orthorhombic intermetallic ScCoAl in No. 38
functional: r2SCAN
energy of formation: -0.44 eV per atom

cubic intermetallic MnFe3Co4 in No. 229
functional: r2SCAN
density: 8.27 g/cm³
energy above competing phases: -2 meV/atom
cohesive energy: 4.75 eV/atom
states at Fermi level: 0.17 per eV per atom

Cu2HgSiSe3S in Cm
functional: the study of doping limits (r²SCAN, against HSE06's band edges)
n-type doping limit below the conduction-band bottom: 0.274 eV
p-type doping limit above the valence-band top: 0.10 eV

AlSb(BO3)2 in C2, element: B
functional: r²SCAN, with a core hole
mean B 1s binding energy with a core hole: 189.48 eV
range of the B 1s binding energies over the sites: 0.00 eV

orthorhombic intermetallic Ca2In in No. 62, (2 1 0) facet
functional: r2SCAN
remark: on (210), with the saddle 1.06 eV below the gas
barrier to splitting gaseous H2O in r2SCAN: 0.00 eV

hexagonal potassium sodium aluminum antimonide K6Na3AlSb4 in No. 194, (11-23) facet
functional: r²SCAN+rVV10
remark: may be polar
surface energy: 0.42 J/m²

tetragonal CuC2H4SI in No. 85
functional: r²SCAN+rVV10
density: 3.33 g/cm³
energy above competing phases: 51 meV/atom
cohesive energy: 3.87 eV/atom

monoclinic yttrium manganese silicide Y2MnSi2 in No. 12, (2 0 -1) facet
functional: r2SCAN
work function: 2.79 eV

tetragonal palladium tin antimonide Pd6SnSb in No. 123
functional: r2SCAN
volume: 16.1 Å³ per atom

monoclinic bismuth cadmium nickel oxide Bi16CdNi7O48 in No. 12
functional: r²SCAN+U
shear modulus: 63 GPa
Young's modulus: 166 GPa

tetragonal intermetallic TiPd2Zn in No. 139
functional: r2SCAN
net moment: 0.00 μB per atom

trigonal Ga2 Si1 Te1 in No. 164, neutral vacancy on the tellurium sublattice (V_Te)
functional: r²SCAN+rVV10
change of the net moment by a vacancy: 0.00 μB

tetragonal Ag2 Ge1 Mn1 Te4 in No. 121
functional: r2SCAN
density: 5.65 g/cm³
energy above competing phases: 15 meV/atom
cohesive energy: 2.95 eV/atom

NaCl-type BaPo
functional: r²SCAN+rVV10
volume: 45.7 Å³ per atom

orthorhombic mercury zinc selenide HgZn3Se4 in No. 31
functional: r2SCAN
calculated band gap: 1.12 eV

Hf4BN2 in Cmcm
functional: r²SCAN+rVV10
energy of formation: -1.39 eV per atom

trigonal C1 N2 Ta6 in No. 162
functional: r2SCAN
volume: 13.4 Å³ per atom

InGaS3 in Cmc21
functional: HSE06+D3
net moment: 0.00 μB per atom

MgMnGe in P4/nmm
functional: r2SCAN
density: 4.79 g/cm³
energy above competing phases: -36 meV/atom
cohesive energy: 3.24 eV/atom
states at Fermi level: 0.29 per eV per atom

Li2BaSiSe4 in I-42m, (100) surface
functional: r2SCAN
ionization potential: 6.05 eV

orthorhombic lanthanum copper silicide LaCu5Si3 in No. 62
functional: r2SCAN
shear modulus: 62 GPa
Young's modulus: 161 GPa

tetragonal intermetallic HfPd2 in No. 139, (1 1 0) facet
functional: r2SCAN
surface energy: 1.61 J/m²

cubic Ag3 Ge5 P6 in No. 217
functional: r2SCAN
energy of formation: -0.05 eV per atom

monoclinic Al2 S1 Se2 in No. 9
functional: r2SCAN
bulk modulus: 33 GPa

tetragonal dysprosium palladium arsenide DyPd2As2 in No. 139
functional: PBEsol
energy of formation: -0.81 eV per atom

rhombohedral intermetallic MoCo in No. 166
functional: r2SCAN
volume: 13.0 Å³ per atom

orthorhombic magnesium indium gallium oxide MgInGaO4 in No. 74, (1 1 0) facet
functional: r2SCAN
surface energy: 1.41 J/m²

tetragonal copper hafnium telluride Cu4HfTe4 in No. 121
functional: HSE06
calculated band gap: 2.02 eV

Zr5TiN6 in P63/mcm
functional: r2SCAN
bulk modulus: 262 GPa

PtCu24Al7 in Imm2
functional: r2SCAN
shear modulus: 56 GPa
Young's modulus: 151 GPa

orthorhombic scandium indium nitride ScInN2 in No. 26
functional: HSE06
calculated least direct gap: 3.25 eV

MgIn2SnAs4 in I-42m, interstitial Br
functional: the study of a defect (r²SCAN+rVV10, against HSE06's band edges)
defect's formation energy in mid-gap, under the growth that favours it: 2.72 eV
interstitial's formation energy in mid-gap, from its element: 0.86 eV